Calculated properties

Task: estimate the HSE06-D3(BJ)//r2SCAN+rVV10 result for the reaction O-H* + Ni(dmap)2 → O-Ni(dmap)* + Hdmap (Ni(dmap)2 = bis(1-dimethylamino-2-propoxo)nickel) on amorphous SiO2 with 4.1 OH per nm² (1.45 nm² cell) (remark: not checked against measurements; one patch of a glass that a learned potential made; the slab has a lower form).
Answer: reaction energy before product desorption, relative to the separated reactants -2.10 eV, reaction energy from the separated reactants to the separated products -0.78 eV and reaction energy for desorption of the gaseous product 1.32 eV

Task: estimate the transition-state theory on r2SCAN+rVV10 result for the reaction Ru(tmm)(CO)3 → Ru(tmm)(CO)2* + CO* (Ru(tmm)(CO)3 = tricarbonyl(trimethylenemethane)ruthenium) on clean Cu(110) surface (1.08 nm² cell, gas at 10 Pa) (remark: this method missed its lab check on sticking probabilities; a higher saddle may lie on the way; the adsorbed molecule has a nearly broken bond; the product can fall back, so it assumes a further step that takes 1 s; with estimated vibrations).
Answer: log10 of the net rate per site in s⁻¹ at 150 °C, ignoring competing reactions -5.3, log10 of the net rate per site in s⁻¹ at 250 °C, ignoring competing reactions -4.1, log10 of the net rate per site in s⁻¹ at 350 °C, ignoring competing reactions -3.3 and log10 of the net rate per site in s⁻¹ at 450 °C, ignoring competing reactions -2.7

Q: What does optB88-vdW//r2SCAN+rVV10 give for the reaction Hf(NMe2)4 → HfC6H18N3* + C2H6N* (Hf(NMe2)4 = tetrakis(dimethylamido)hafnium) at a full inhibitor layer of butanethiol (bound by BuSH → C4H9S* + ½ H2; 5.0 per nm²), less one molecule per cell, on Mo(110) + (2×1)-O(3-fold hollow) at θ = 1/2 (1.82 nm² cell) (remark: not checked against measurements; from a constrained structure, not a true saddle; the inhibitors move aside, over an unknown barrier; the reference layer relaxed to a lower form)?
A: The apparent barrier (transition state vs. separated reactants) is 2.02 eV and the surface reaction barrier starting from the adsorbed state is 2.96 eV.

Q: What does transition-state theory on ωB97M-V//r2SCAN+rVV10 give for tricarbonyl(trimethylenemethane)ruthenium adsorbed on a full inhibitor layer of ethanol (bound by EtOH + OH* → C2H5O* + H2O; 4.5 per nm²) on hydroxylated monoclinic ZrO2(-111), with 4.5 bridging OH per nm² (1.33 nm² cell, gas at 10 Pa) (remark: not checked against measurements; with estimated vibrations)?
A: The base-10 logarithm of the equilibrium fractional coverage of the intact adsorbate at 250 °C, without reactions is -8.2.

Task: estimate the transition-state theory on rev-vdW-DF2//r2SCAN+rVV10 result for (2,4-dimethylpentadienyl)(ethylcyclopentadienyl)ruthenium adsorbed on clean Co(0001) surface (0.84 nm² cell) (remark: this method missed its lab check on desorption; a lower, reacted state exists).
Answer: Arrhenius parameter E_a of molecular desorption at 250 °C 0.95 eV, decadic logarithm of the molecular desorption rate constant in s⁻¹ at 150 °C 6.3, decadic logarithm of the molecular desorption rate constant in s⁻¹ at 250 °C 8.4, decadic logarithm of the molecular desorption rate constant in s⁻¹ at 350 °C 9.9 and decadic logarithm of the molecular desorption rate constant in s⁻¹ at 450 °C 10.9

Task: estimate the transition-state theory on HSE06-D3(BJ)//r2SCAN+rVV10 result for bis(ethylcyclopentadienyl)ruthenium adsorbed on a full inhibitor layer of butanethiol (bound by BuSH + OH* → C4H9S* + H2O; 4.1 per nm²) on amorphous MoO3 with 4.1 OH per nm² (a model of molybdenum's native oxide) (1.46 nm² cell) (remark: not checked against measurements; one patch of a glass that a learned potential made; with estimated vibrations).
Answer: Arrhenius parameter E_a of molecular desorption at 250 °C 0.83 eV, decadic logarithm of the molecular desorption rate constant in s⁻¹ at 150 °C 8.3, decadic logarithm of the molecular desorption rate constant in s⁻¹ at 250 °C 10.2 and decadic logarithm of the molecular desorption rate constant in s⁻¹ at 350 °C 11.5

Q: What does transition-state theory on optB88-vdW//r2SCAN+rVV10 give for tricarbonyl(trimethylenemethane)ruthenium adsorbed on a full inhibitor layer of butylphosphonic acid (bound by BuPO3H2 → PC4H10O3* + H*; 2.8 per nm²), less one molecule per cell, on OH-terminated wz-CoO(0001), 5.7 bridge-bonded OH per nm², a model for cobalt's native oxide (1.40 nm² cell, gas at 10 Pa) (remark: not checked against measurements; this method nearly closes the oxide's gap; with estimated vibrations)?
A: The base-10 logarithm of the equilibrium fractional coverage of the intact adsorbate at 250 °C, without reactions is -2.9.

Q: What does r2SCAN+rVV10 give for the reaction Mo(PhEt)2 → C16H19Mo* + H* (by C-H scission, on the surface's metal atoms; Mo(PhEt)2 = bis(ethylbenzene)molybdenum) on clean c-TaN(100), distorted (1.54 nm² cell) (remark: a structure isn't fully relaxed; the ideal slab's distortion is peculiar to this cell)?
A: The d_TS(C–H) of the bond cleaved in the reaction is 1.44 Å, the minimum possible magnitude of the transition state's imaginary frequency is 1251 cm-1 and the zero-point correction to the TS energy referenced to the separated reactants is -0.25 eV.

Task: estimate the transition-state theory on optB88-vdW//r2SCAN+rVV10 result for the reaction [C5H7O2]* + MoCl5 → Cl* + [C5H7O2]MoCl4* at a full inhibitor layer of acetylacetone (enol) (bound by Hacac + OH* → C5H7O2* + H2O; 3.3 per nm²) on OH-terminated amorphous HfO2 (6.7 OH nm⁻²) (1.19 nm² cell, gas at 10 Pa) (remark: not checked against measurements; an electron may have moved between the precursor and the surface; one patch of a glass that a learned potential made; the adsorbed precursor is ionized, so this holds only at about one per cell; with estimated vibrations).
Answer: log10 of the rate constant from the adsorbed state in s⁻¹ at 400 °C -0.3

Task: estimate the transition-state theory on HSE06-D3(BJ)//r2SCAN+rVV10 result for the reaction O-H* + Hf(NMe2)4 → O-Hf(NMe2)3* + HNMe2 (Hf(NMe2)4 = tetrakis(dimethylamido)hafnium) at a full inhibitor layer of (dimethylamino)trimethylsilane (bound by SiMe3(NMe2) + H* → SiC3H9* + C2H7N; 2.3 per nm²) on hydroxylated rutile SnO2(110), with 4.7 terminal OH and 4.7 bridging OH per nm² (1.29 nm² cell, gas at 10 Pa) (remark: not checked against measurements; a product has no bond to the surface, and might desorb; a surface atom is drawn up, over an unknown barrier; from a constrained structure, not a true saddle; its electronic state is in doubt; may be too low, as electrons probably enter the slab's coarsely sampled conduction band; sensitive to the slab's thickness; with estimated vibrations).
Answer: log10 of the net rate per site in s⁻¹ at 250 °C, ignoring competing reactions -23.9 and log10 of the net rate per site in s⁻¹ at 350 °C, ignoring competing reactions -20.9

Q: What does transition-state theory on optB88-vdW//r2SCAN+rVV10 give for the reaction Ta(NtBu)(NMe2)3 → C10H26N4Ta* + H* (by C-H scission; Ta(NtBu)(NMe2)3 = (tert-butylimido)tris(dimethylamido)tantalum) at a full inhibitor layer of butanethiol (bound by BuSH → C4H9S* + ½ H2; 6.1 per nm²), less one molecule per cell, on clean W(110) surface (1.48 nm² cell, gas at 10 Pa) (remark: not checked against measurements; from a constrained structure, not a true saddle; the reference layer relaxed to a lower form; with estimated vibrations)?
A: The Arrhenius activation energy for reaction from the adsorbed state (250 °C) is 2.92 eV, the log10 of the rate constant from the adsorbed state in s⁻¹ at 250 °C is -19.0 and the log10 of the fraction of impinging molecules that react at 250 °C is -30.5.

Q: What does r2SCAN+rVV10 give for the reaction N-H* + Hf(NMe2)4 → N-Hf(NMe2)3* + HNMe2 (Hf(NMe2)4 = tetrakis(dimethylamido)hafnium) on Si-H/NH-terminated β-Si3N4(0001) (6.0 and 6.0 nm⁻², respectively) (1.50 nm² cell) (remark: not checked against measurements)?
A: The reaction energy from the separated reactants to the separated products is -0.30 eV and the reaction energy between isolated reactants and isolated products, surface annealed is -0.64 eV.

Q: What does transition-state theory on r2SCAN+rVV10 give for the reaction Ru(EtCp)2 → C14H17Ru* + H* (by C-H scission; Ru(EtCp)2 = bis(ethylcyclopentadienyl)ruthenium) at a full inhibitor layer of benzoic acid (bound by PhCOOH → C7H5O2* + ½ H2; 1.9 per nm²) on bare Ru(0001) (1.57 nm² cell, gas at 10 Pa) (remark: not checked against measurements; assumes that the H is carried off; the inhibitors move aside, over an unknown barrier; with estimated vibrations)?
A: The log10 of the net rate per site in s⁻¹ at 150 °C, ignoring competing reactions is -6.8, the log10 of the net rate per site in s⁻¹ at 250 °C, ignoring competing reactions is -5.8 and the log10 of the net rate per site in s⁻¹ at 350 °C, ignoring competing reactions is -5.1.

Task: estimate the r2SCAN+rVV10 result for the reaction MoO2Cl2 → MoO2Cl* + Cl* on hydroxylated hexagonal La2O3(0001) slab with a surface OH concentration of 10.0 nm⁻² (1.20 nm² cell) (remark: not checked against measurements; other bonds change too; the product is barely a minimum; the slab has a lower form; the surface has many forms, and lower ones may exist).
Answer: reaction energy before product desorption, relative to the separated reactants -3.08 eV

Task: estimate the transition-state theory on optB88-vdW//r2SCAN+rVV10 result for MoCl5 adsorbed on a full inhibitor layer of bis(dimethylamino)dimethylsilane (bound by SiMe2(NMe2)2 → SiC4H12N* + C2H6N*; 1.3 per nm²), less one molecule per cell, on bare C54-TiSi2(001) (1.57 nm² cell, gas at 10 Pa) (remark: not checked against measurements; its electronic state is in doubt; the slab has a lower form; with estimated vibrations).
Answer: base-10 logarithm of the equilibrium fractional coverage of the intact adsorbate at 400 °C, without reactions 0.0

Q: What does r2SCAN+rVV10 give for tetrakis(ethylmethylamido)hafnium adsorbed on Si(100)-(2×1), with one Cl on each dimer atom (1.18 nm² cell) (remark: an electron probably moves on adsorption; crowded by its periodic images)?
A: The μ_cell(after adsorption) − μ_cell(before adsorption), positive for the positive end outward is 0.10 e Å, the zero-point vibrational energy correction to E_ads is 0.02 eV and the entropy of adsorption in the harmonic approximation at 250 °C and 1 bar is -219 J/(mol K).

Task: estimate the transition-state theory on rev-vdW-DF2//r2SCAN+rVV10 result for the reaction Ru(chd)(CO)3 → Ru(chd)(CO)2* + CO* (Ru(chd)(CO)3 = tricarbonyl(1,3-cyclohexadiene)ruthenium) at a full inhibitor layer of aniline (bound by aniline → C6H6N* + ½ H2; 4.5 per nm²) on bare TiN(100) (1.78 nm² cell, gas at 10 Pa) (remark: not checked against measurements; from a constrained structure, not a true saddle; with estimated vibrations).
Answer: Arrhenius activation energy for reaction from the adsorbed state (250 °C) 4.75 eV, log10 of the rate constant from the adsorbed state in s⁻¹ at 250 °C -34.4 and log10 of the fraction of impinging molecules that react at 250 °C -49.4

Task: estimate the transition-state theory on r2SCAN+rVV10 result for tricarbonyl(trimethylenemethane)ruthenium adsorbed on a full inhibitor layer of (dimethylamino)trimethylsilane (bound by SiMe3(NMe2) → SiC5H14N* + H*; 2.7 per nm²), less one molecule per cell, on bare CoSi2(111), ending in a Si-Co-Si trilayer (1.10 nm² cell) (remark: not checked against measurements; with estimated vibrations).
Answer: Arrhenius parameter E_a of molecular desorption at 250 °C 0.59 eV, log10 A (s⁻¹), molecular desorption, 250 °C 17.6, decadic logarithm of the molecular desorption rate constant in s⁻¹ at 150 °C 10.5, decadic logarithm of the molecular desorption rate constant in s⁻¹ at 250 °C 11.9 and decadic logarithm of the molecular desorption rate constant in s⁻¹ at 350 °C 12.8

Task: estimate the transition-state theory on HSE06-D3(BJ)//r2SCAN+rVV10 result for H2 adsorbed on amorphous WO3 with 4.1 OH per nm² (a model of tungsten's native oxide), carrying the product of O-H* + Ru(acac)3 → O-Ru(acac)2* + Hacac (1.46 nm² cell) (remark: not checked against measurements; one patch of a glass that a learned potential made; the precursor's own reaction is doubtful).
Answer: decadic logarithm of the molecular desorption rate constant in s⁻¹ at 450 °C 13.1

Task: estimate the r2SCAN+rVV10 result for the reaction Ru(chd)(CO)3 → RuC9H8O3* (in which its C bonds to the surface's O; Ru(chd)(CO)3 = tricarbonyl(1,3-cyclohexadiene)ruthenium) on native-oxide model for ruthenium consisting of a disordered RuO2 layer on Ru(0001) with 3.8 OH per square nanometre (1.57 nm² cell) (remark: this method missed its lab check on barriers; one patch of a glass that a learned potential made).
Answer: apparent barrier (transition state vs. separated reactants) -0.68 eV

Task: estimate the r2SCAN+rVV10 result for H2 adsorbed on (0001) face of AlN with NH2 on three quarters of the surface aluminum atoms and NH3 on the remainder, after MoOCl4 converts one N-H* site to N-MoOCl3* with loss of HCl (1.00 nm² cell) (remark: the polar slab has an unscreened field; the precursor's own reaction is doubtful).
Answer: shortest H(molecule)–H(surface) distance 2.36 Å

Task: estimate the r2SCAN+rVV10 result for H2O adsorbed on a full inhibitor layer of butanal (bound by butanal → C4H7O* + ½ H2; 5.4 per nm²) on clean Pt(111) surface (1.67 nm² cell) (remark: this method missed its lab check on layers' densities and losses).
Answer: ΔE_ads for the molecularly adsorbed state (negative = stable) -0.24 eV